A substitutional titanium impurity at the hafnium site (Ti_Hf) in ordered Hf0.5Zr0.5O2 (Pc) (net spin 0 μB at charge 0 and 1 μB at charge -1) was studied in DD-r²SCAN (remark: the host also self-traps holes; such barriers missed their lab check, and real ones can be far lower), where its Marcus hole-capture barrier, q = -1 equals 1.79 eV.